1. Th<sub>3</sub>U<sub>2</sub>Pd<sub>2</sub>Pt<sub>13</sub> [C2/m]: r²SCAN+rVV10 theoretical density 17.93 g cm⁻³, formation energy ΔE<sub>cp</sub> relative to the most competing phases -2 meV/atom, E<sub>coh</sub> 6.99 eV per atom, density of states at the Fermi energy 0.19 per eV per atom
2. RbMnHfF<sub>7</sub> [Cmcm]: r²SCAN+U heat of formation -3.61 eV per atom
3. NaAlP<sub>2</sub> [I-4m2]: r²SCAN heat of formation -0.35 eV per atom
4. PbFe<sub>4</sub>S<sub>7</sub> [P1]: r²SCAN theoretical density 3.91 g cm⁻³, formation energy ΔE<sub>cp</sub> relative to the most competing phases 64 meV/atom, E<sub>coh</sub> 4.01 eV per atom
5. CaBiO2I [I4mm]: r²SCAN+rVV10 theoretical density 6.44 g cm⁻³, formation energy ΔE<sub>cp</sub> relative to the most competing phases 11 meV/atom, E<sub>coh</sub> 4.42 eV per atom
6. NaBe<sub>2</sub>BO<sub>3</sub>F<sub>2</sub> [R3]: HSE06 calculated minimum direct energy gap 8.61 eV
7. PbBi<sub>2</sub>O<sub>4</sub>Br<sub>2</sub> [C2/c]: r²SCAN+rVV10 heat of formation -1.08 eV per atom
8. NaVMoCl6 [P312]: GGA-PBE cell volume per atom 26.7 A^3/atom
9. Rb<sub>2</sub>Te [P6<sub>2</sub>22]: r²SCAN+rVV10 heat of formation -1.08 eV per atom
10. cubic perovskite RbSnBr<sub>3</sub> [Pm-3m]: HSEsol calculated bandgap energy 0.59 eV
11. AgFe<sub>2</sub>VO<sub>6</sub> [I2<sub>1</sub>2<sub>1</sub>2<sub>1</sub>]: GGA-PBE magnetic moment per atom 0.00 Bohr magnetons per atom
12. Ra<sub>2</sub>LaBiO<sub>6</sub> [C2/m]: r²SCANh heat of formation -2.54 eV per atom
13. Cs3LiVS5 [P-1]: r²SCAN magnetic moment per atom 0.00 Bohr magnetons per atom
14. Re<sub>3</sub>Si<sub>4</sub>As<sub>3</sub> [Im-3m]: GGA-PBE heat of formation -0.08 eV per atom
15. Pd<sub>3</sub>Pb<sub>2</sub>S<sub>2</sub> [Cmcm]: r²SCAN magnetic moment per atom 0.00 Bohr magnetons per atom
16. CsHgOBr [Cmcm]: r²SCAN+rVV10 cell volume per atom 28.7 A^3/atom